First-principles data

Calculations on InCmSe$_{2}$ [R$\bar{3}$m, #166] with r2SCAN+rVV10 yield a maximum integrated spin magnetization within an atomic sphere of 6.75 μ_B.